crystal; case; method; C-H bond length in the transition state (breaking bond) [angstrom]; TS imaginary mode frequency with a frozen slab (absolute value) [cm⁻¹]; net Bader charge on the adsorbate in the activated complex [e]; zero-point energy correction to the forward activation energy [eV]
Ir(111) surface step CH₃CH₂OH(a) → CH₂CH₂OH(a) + H(a) (1.9 MeCp/nm² preadsorbed); slab area 1.61 × 10⁻¹⁴ cm² per cell; rev-vdW-DF2; 1.44; 803; 0.02; -0.13
(CH₃)₃CNH₂* → CH₃C(CH₂)(CH₃)NH₂* + H* on Ru(0001) with 1.9 nm⁻² of preadsorbed 1,3-cyclohexadiene; 1.59 nm² cell, chd: 1,3-cyclohexadiene; rev-vdW-DF2; 1.55; 980; -0.12; -0.16